Simulation summary

InGaPSb in Pmm2 / PET-OMat-S (machine-learned potential) / bulk modulus B_0: 50 GPa
ordered Sn0.1Si0.9 in Cm / PET-OMat-S (machine-learned potential) / bulk modulus B_0: 79 GPa
CrCo2 in I4/mmm / PET-OMat-S (machine-learned potential) / bulk modulus B_0: 169 GPa
NiCuAl2 in P4/mmm / DFT-PBE / bulk modulus B_0: 138 GPa